We ran HSE06 on hexagonal Hf5MoN6 (P-6m2) and found that its DOS within ~0.4 eV of EF is 0.298 states/eV per atom.